Calculated properties

## rutile SnO2 in P42/mnm, F on O's site next to Ga on Sn's site, charge 0, atom: Ga with 5 O at 1.91 to 2.00 Å and 1 F at 2.29 Å, part of the defect
r2SCAN meta-GGA results
net Bader charge on Ga in the ground state: 2.01 e

## diamond cubic Si in Fd-3m, No. 227, Cd at an interstitial site, spin magnetic moments of 1 and 0 μB in charge states +1 and 0, respectively, metastable in charge state +1
HISS results
remark: one charge is never the lowest (negative U); such values missed their lab check
Franck–Condon shift dFC in charge state +1, from the geometry of charge state 0: 0.26 eV
Franck–Condon shift dFC in charge state 0, from the geometry of charge state +1: 0.63 eV

## metathesis reaction WOF4 + Zn(C2H5)2 → WO(C2H5)F3 + Zn(C2H5)F in the gas phase
r2SCAN-D4//ωB97X-D3(BJ) (ωB97X-V for some structures) results
remark: not checked against measurements; the saddle lies below the separated products
enthalpy of activation at 298 K (singlet pathway, from separated reactants): 11.2 kJ mol⁻¹

## gaseous WO(NMe2)2, name: bis(dimethylamido)oxotungsten
binary-encounter-Bethe (BEB) theory on Hartree-Fock orbitals with an ωB97M-V threshold results
remark: not checked against measurements; Hartree-Fock's electronic state may differ from DFT's
electron-impact total ionization cross section (TICS) at 8 eV: 0.534 Å²
electron-impact total ionization cross section (TICS) at 10 eV: 1.21 Å²
electron-impact total ionization cross section (TICS) at 12 eV: 2.12 Å²
electron-impact total ionization cross section (TICS) at 15 eV: 3.82 Å²
electron-impact total ionization cross section (TICS) at 20 eV: 8.03 Å²
electron-impact total ionization cross section (TICS) at 30 eV: 14.6 Å²

## In-Ga-Zn oxide (amorphous, 3:1:2 metal atomic ratio), Ga atom (bonded to 4 O; to 5 O without the defect; 2.15 Å from the defect) at an O vacancy (charge +2; the missing O was bonded to 1 In, 2 Ga and 1 Zn; nearest metals Zn at 2.0 Å, In at 2.1 Å, Ga at 2.2 Å, Ga at 2.3 Å and In at 3.7 Å)
r2SCAN meta-GGA results
remark: such values missed their lab check; a learned potential made the glass; includes a lasting rearrangement of the glass
⁷¹Ga NMR quadrupolar coupling parameter C_Q: -12.7 MHz
asymmetry parameter η of the electric field gradient tensor: 0.69

## the aqueous cleavage of the Ga-O bond of GaF2(H2O)-OGa(OH)2(H2O) (a cluster model of Ga2O3) by H3PO4, 3 further explicit waters, etchant at 1 mol/L, a path on which the metal first binds the new group
ωB97M-V/SMD//B3LYP-D4 results
remark: this method missed its lab check; the change with temperature is unreliable; the metal has fewer neighbors than in many solids, so may react far more easily than its film; the metal may hold too few waters; ωB97M-V's barriers on metals are below measured ones; forms with a further bridge, which can be much lower, were left out
Gibbs free energy barrier at 80 °C (largest rise from the reactants or any preceding minimum): 44.8 kJ mol⁻¹
decadic logarithm of the Eyring–Polanyi rate per bond in s⁻¹ at 80 °C with etchant at 1 mol dm⁻³: 6.2
Gibbs free energy barrier at 160 °C (largest rise from the reactants or any preceding minimum): 46.7 kJ mol⁻¹
decadic logarithm of the Eyring–Polanyi rate per bond in s⁻¹ at 160 °C with etchant at 1 mol dm⁻³: 7.3

## AlH2I adsorbed on the Al-terminated Al3Ta(110) surface
detailed balance with unit sticking on RPBE//rev-vdW-DF2 results
remark: the same calculation in rev-vdW-DF2 missed its lab check on binding energies
desorption rate constant at 200 °C, log10(k/s⁻¹): 0.1
desorption rate constant at 300 °C, log10(k/s⁻¹): 3.1
desorption rate constant at 400 °C, log10(k/s⁻¹): 5.2

## bcc Mo(100) under a thin melt-quenched TiN layer, layer of 44 atoms per nm², mean of 2 samples, 159 Å² surface cell
r2SCAN + Boltzmann transport results
remark: this method missed its lab check; a learned potential made the layer; the bare face reconstructs in this cell; so thin a layer can crystallize, which makes the result depend on the cell; a lower electronic state was found but not used
diffuse scattering fraction 1 - p (0 for specular scattering): 0.711
one surface's contribution to (ρ − ρ0)d in a thick film: 9.09 μΩ cm nm

## abstraction reaction ScBr3 + H → ScBr2 + HBr in the gas phase
transition-state theory with Eckart tunneling on ωB97M-V//ωB97X-D3(BJ) results
remark: not checked against measurements; in ωB97M-V at 300 °C it's limited by the products' separation, so only an upper bound; overstated, as the saddle lies below the reactants
log10 of the per-collision reaction probability at 100 °C in the high-pressure limit: -5.4
log10 of the per-collision reaction probability at 200 °C in the high-pressure limit: -4.0
log10 of the per-collision reaction probability at 300 °C in the high-pressure limit: -3.2
log10 of the per-collision reaction probability at 400 °C in the high-pressure limit: -2.6

## amorphous InGaZnO4 (cooled at 270 K/ps), In atom (bonded to 5 O; to 6 O without the defect; 2.36 Å from the defect) at an O vacancy (charge 0; the missing O was bonded to 1 In, 1 Ga and 1 Zn; nearest metals Zn at 1.3 Å, Ga at 2.0 Å, In at 2.4 Å, Ga at 3.2 Å and Ga at 3.5 Å)
LAK on r2SCAN geometries results
remark: such values missed their lab check, which had only other elements; a learned potential made the glass
¹¹⁵In C_Q: 209 MHz

## periodically repeated stack of (001)-oriented TiO2 and SnO2 layers on a common anatase lattice, alternating layers 3 and 1 cation planes thick, no external stress, P-4m2 structure, ideal anatase setting with a ≤ b
DFT-LDA results
remark: not checked against measurements
length of lattice vector a: 3.776 Å
unit cell parameter b: 3.776 Å
lattice constant c: 9.835 Å
cell volume per formula unit: 35.05 Å^3

## ordered Hf0.5Zr0.5O2 in Pc, No. 7, O vacancy defect, polar orthorhombic phase, alternating Hf/Zr (001) layers, charge state -1, S = 1/2, O site coordinated by 2 Hf and 2 Zr (average distance 2.19 Å), approximately C1 symmetry
PBEsol on HSE06 geometries results
total hafnium spin population: 0.22 electrons
total oxygen spin population: 0.28 electrons
total zirconium spin population: 0.50 electrons

## H-type WSe2/MoSe2 heterobilayer with AbA/BaB stacking (bottom/top), anions in capital letters, lowest plane first, strained to remove the lattice mismatch, gate-doped equally from both sides, carrier distribution at 300 K, atoms not allowed to move
rev-vdW-DF2 with spin-orbit coupling results
remark: not checked against measurements
fraction of carriers in layer 1 from the bottom at an electron density of 0.3×10¹³ cm⁻²: 0.36
fraction of carriers in layer 2 from the bottom at an electron density of 0.3×10¹³ cm⁻²: 0.64
fraction of carriers in layer 1 from the bottom at an electron density of 1×10¹³ cm⁻²: 0.36
fraction of carriers in layer 2 from the bottom at an electron density of 1×10¹³ cm⁻²: 0.64
fraction of carriers in layer 1 from the bottom at an electron density of 3×10¹³ cm⁻²: 0.38
fraction of carriers in layer 2 from the bottom at an electron density of 3×10¹³ cm⁻²: 0.62

## Ca in place of Al at the 180° domain wall on (10-10) in wurtzite AlN, the zigzag inversion boundary IDB*, charge -1, one defect per 185 Å² of wall
HSE06 on r2SCAN+rVV10 geometries results
remark: not checked against measurements; uncorrected for its images' field, which can attract the wall
defect binding energy at the domain wall, where positive values favour binding: 0.148 eV
defect energy offset between the two domains, magnitude: 0.000 eV

## electron-induced heterolysis BCl2(OH) → BCl2⁺ + OH⁻ in the gas phase
B2GP-PLYP-D3(BJ)//ωB97X-D3(BJ) results
remark: not checked against measurements
reaction threshold energy from thermochemistry at 0 K: 11.80 eV

## the reaction CH3N(CH2)CHCN(CH3)CH3* → CH3N(CH)CHCN(CH3)CH3* + H* on Co(0001)
rev-vdW-DF2 results
remark: this method missed its lab check
reaction barrier measured from the adsorbed reactant: 0.51 eV

## Sc-doped polar orthorhombic ZrO2 (Pca2₁) with Sc on 6.25% of cation sites and charge-compensating vacancies on 1.56% of O sites, (001) thin film under -3% epitaxial strain, equal biaxial, one Zr30Sc2O63 SQS supercell, single-domain, Cartesian 1 along the longest lattice vector of the polar cell, 3 along +P with fluorite as the zero of polarization
GGA-PBEsol results
remark: not checked against measurements
stiffness tensor element c44: 77 GPa
stiffness tensor element c55: 91 GPa
stiffness tensor element c66: 132 GPa

## bare Al(111), recoil ejection of Al from the surface, kick along the outward normal to the Al atom, which has 9 Al-Al bonds to the surface and is outermost, 0.83 nm² cell at 0 K, one trajectory after a recoil of 4.55 eV
r2SCAN molecular dynamics results
instantaneous restoring force experienced by Al at time 9.26 fs: 0.78 eV/Å
instantaneous restoring force experienced by Al at time 19.23 fs: 0.92 eV/Å
instantaneous restoring force experienced by Al at time 28.04 fs: 1.04 eV/Å
instantaneous restoring force experienced by Al at time 39.44 fs: 1.13 eV/Å
instantaneous restoring force experienced by Al at time 52.13 fs: 1.21 eV/Å
instantaneous restoring force experienced by Al at time 64.18 fs: 1.14 eV/Å

## EtOH adsorbed on hydroxylated wurtzite ZnO(10-10), with 3.0 terminal OH, 3.0 bridging OH and 3.0 H2O per nm², undissociated, 0.75 molecules/nm²
r2SCAN+rVV10 results
total Bader charge summed over the adsorbate atoms, net of nuclear charge: -0.01 e
ΔE_vac on adsorption: -0.12 eV

## the gas-phase dissociation InMe(acac)⁻ → In(acac)⁻ + CH3, acac: acetylacetonato
ωB97M-V//ωB97X-D3(BJ) results
remark: not checked against measurements
fragmentation energy at 0 K: 2.31 eV

## N_O in amorphous In-Ga oxide (In:Ga = 1:2), at the oxygen position bound to gallium at 1.93, 1.95 and 1.97 Å and to indium at 2.15 Å before defect formation
DD-PBE0 results
remark: a learned potential made the glass; not checked against measurements, and a related check on crystals missed; a single hole may be bound too weakly; one site in one model; may include the glass's own relaxation; includes a lasting rearrangement of the glass
correlation energy U including structural relaxation: 0.20 eV

## the gas-phase dissociative ionization e⁻ + SnCl3(NH2) → SnCl2(NH2)⁺ + Cl + 2 e⁻
B2GP-PLYP-D3(BJ)//ωB97X-D3(BJ) results
remark: not checked against measurements
reaction threshold energy from thermochemistry at 0 K: 11.54 eV

## gaseous Ta(NMe2), name: (dimethylamido)tantalum
ωB97M-V//ωB97X-D3(BJ) results
remark: not checked against measurements
E(neutral) − E(anion) with both at the neutral equilibrium geometry: 0.07 eV
adiabatic electron affinity (AEA): 0.16 eV
anion vertical electron detachment energy (VEDE): 0.22 eV

## orthorhombic antipolar ZrO2 (space group No. 61, Pbca) containing gallium on 12.5% of its cation sites and charge-balancing oxygen vacancies on 3.12% of its O sites, stress-free, Zr28Ga4O62 SQS supercell, one configuration
r2SCAN+rVV10 results
mean net Bader charge of Ga: 2.01 e
mean net Bader charge of Zr: 2.68 e
mean net Bader charge of O: -1.34 e

## amorphous HfO2 with 6.7 OH per nm², reaction butanal → C4H7O* + H* (as an enolate), 1.19 nm² cell
r2SCAN+rVV10 results
remark: this method missed its lab check on barriers; one patch of a glass that a learned potential made
activation barrier from the adsorbed state: 0.86 eV
saddle-point energy relative to the isolated reactants: -0.36 eV

## clean W(110), surface W atom (bonded to 10 W, and to Cl and Hf of the adsorbate; level with the adsorbate-free surface's top heavy atom) beside reacted HfCp2Cl2 (split into C10H9ClHf (on W), H (on W) and Cl (on W)), coverage = 0.88/nm2
RPBE ΔSCF on r2SCAN+rVV10 geometries results
remark: its lab check passed, but had no case like this; other products may be lower
BE(W 4f7/2) relative to the Fermi edge with single-line experimental calibration: 31.23 eV
XPS chemical shift of W 4f7/2 from the substrate component: -0.16 eV

## tetragonal (P4mm) PbTiO3(001) sandwiched between short-circuited Pt(001) electrodes, 17 cation planes thick, ending in PbO, fcc Pt strained to fit the film, abrupt single-domain model, with La in place of all the outermost cations at its top interface, polarized toward the top interface
RPBE on r2SCAN+rVV10 geometries results
remark: the same calculation in HSE06 missed its lab check; carriers spilled into the film in r2SCAN+rVV10, so barriers and fields reflect a pinned band edge, not the interface
electron barrier height for polarization directed away from the interface: 0.96 eV
Schottky barrier for electrons ΦBn (P toward the contact): -0.40 eV
hole SBH at the interface on the tail side of the polarization vector: 0.74 eV
p-type SBH (polarization into the interface): 2.09 eV

## adsorbed SiHCl on Co/Si-terminated CoSi(100)
r2SCAN+rVV10//rev-vdW-DF2 results
remark: the same calculation in rev-vdW-DF2 missed its lab check; the slab's lower magnetic state isn't used
reaction energy to form it from the gases SiH4, HCl and H2: -1.97 eV

## gaseous W(CO)2⁻, doublet, anion of: dicarbonyltungsten
PBE0-D3(BJ)//ωB97X-D3(BJ) results
E_elec(S = 3/2) − E_elec(S = 1/2): 0.22 eV

## amorphous Ga-Zn oxide (Ga:Zn = 2:1), Zn atom (bonded to 4 O at 1.92 to 2.01 Å), defect-free, quenched sample 2
HSE06 on r2SCAN geometries results
remark: such values missed their lab check; a learned potential made the glass
⁶⁷Zn NQCC (C_Q): 10.4 MHz

## (101) surface of α-cristobalite SiO2 with a single-silanol density of 4.9 nm⁻², adsorbed product of the step O-SiH2(NEt2)* → O-SiH2(NHEt)* + CH2=CH2 (earlier: SiH2(NEt2)2 binds at O-H and loses NEt2 as HNEt2), coverage = 0.61/nm2
r2SCAN on r2SCAN+rVV10 geometries results
remark: the product may have lower forms
E_vac(with adsorbate) − E_vac(without adsorbate): -0.37 eV

## Cu2O(100) surface bearing 5.6 bridging OH groups per nm², representing the native oxide of copper, reaction O-H* + Ru(tmm)(CO)3 → O-Ru(CO)3(tmm·H)* (Ru(tmm)(CO)3 = tricarbonyl(trimethylenemethane)ruthenium) at a full inhibitor layer of acetic acid (bound by AcOH + OH* → C2H3O2* + H2O; 5.6 per nm²), less one molecule per cell,, 1.43 nm² surface unit cell, gas-phase pressure of 10 Pa
transition-state theory on rev-vdW-DF2//r2SCAN+rVV10 results
remark: not checked against measurements; other bonds change too; the product can fall back, so it assumes a further step that takes 1 s; with estimated vibrations
base-10 logarithm of the per-site net rate in s⁻¹ at 150 °C, assuming no competing reactions: -27.1
base-10 logarithm of the per-site net rate in s⁻¹ at 250 °C, assuming no competing reactions: -24.6
base-10 logarithm of the per-site net rate in s⁻¹ at 350 °C, assuming no competing reactions: -22.8